{"formula": "tetragonal SeZr3", "sg": "P42/n, tetragonal", "xc": "r²SCAN", "number of electrons in occupied 4d states per Zr atom": 3.2, "normalized first moment of the occupied Zr 4d projected density of states about EF [eV]": -1.72, "number of electrons in occupied 4p states per Se atom": 4.3, "normalized first moment of the occupied Se 4p projected density of states about EF [eV]": -5.84}